Q: What does r2SCAN ΔSCF on r2SCAN+rVV10 geometries give for a surface O atom (bonded to 2 Al, and to Al of the adsorbate; accepting an H bond from O; level with the adsorbate-free surface's top heavy atom; one of 2 alike) beside the adsorbed product of the step O-H* + O-AlMe(OiPr)* → (O)2Al(OiPr)* + CH4 (earlier: AlMe2(OiPr) monomer binds at O-H and loses Me as CH4) on hydroxylated (0001) surface of α-Al2O3 with a bridging OH density of 15.3 nm⁻² (adsorption density 0.73 nm⁻²) (remark: its lab check passed, but had no case like this; the product may have lower forms)?
A: The E_B(O 1s) (adsorbate-free surface E_vac = 0, calibrated to one experimental line) is 533.98 eV, the O 1s chemical shift referenced to the substrate's own O 1s line is -0.26 eV, the initial-state contribution to the O 1s core-level shift relative to the substrate peak is -0.60 eV and the final-state contribution to the O 1s core-level shift relative to the substrate peak is 0.34 eV.

Q: What does PBEsol ΔSCF on r2SCAN+rVV10 geometries give for an O atom (in Cl3HOTa; bonded to H and Ta) of the adsorbed product of the step O-TaCl4* + H2O → O-TaCl3(OH)* + HCl (earlier: TaCl5 binds at O-H and loses Cl as HCl) on amorphous InGaZnO4 with 6.9 OH groups/nm² (adsorption density 0.86 nm⁻²) (remark: its lab check passed, but had no case like this; one small patch, and a learned potential made the glass; the surface is metastable, as it has a lower form; the product may have lower forms)?
A: The E_B(O 1s) (adsorbate-free surface E_vac = 0, calibrated to one experimental line) is 536.92 eV and the O 1s chemical shift referenced to the substrate's own O 1s line is 2.28 eV.

Task: estimate the r2SCAN ΔSCF on r2SCAN+rVV10 geometries result for an O atom (in C5HF6O2; bonded to C, and to Ti of the surface; one of 2 alike) of reacted hexafluoroacetylacetone (enol) (split into C5HF6O2 (on Ti) and H (on O)) on pristine anatase TiO2(101) (adsorption density 0.86 nm⁻²) (remark: its lab check passed, but had no case like this; other products may be lower).
Answer: E_B(O 1s) (adsorbate-free surface E_vac = 0, calibrated to one experimental line) 537.36 eV, O 1s chemical shift referenced to the substrate's own O 1s line 1.78 eV, initial-state contribution to the O 1s core-level shift relative to the substrate peak 0.71 eV and final-state contribution to the O 1s core-level shift relative to the substrate peak 1.07 eV

Task: estimate the r2SCAN ΔSCF on r2SCAN+rVV10 geometries result for an O atom (bonded to O and 2 Hf of the surface) of adsorbed atomic O on OH-terminated m-HfO2(-111) (terminal OH: 2.3 nm⁻², bridging OH: 2.3 nm⁻²) (adsorption density 0.76 nm⁻²) (remark: its lab check passed, but had no case like this; less sure, as electrons probably drifted into a level that the hole pulls down).
Answer: E_B(O 1s) (adsorbate-free surface E_vac = 0, calibrated to one experimental line) 537.43 eV, O 1s chemical shift referenced to the substrate's own O 1s line 2.23 eV and final-state contribution to the O 1s core-level shift relative to the substrate peak 0.28 eV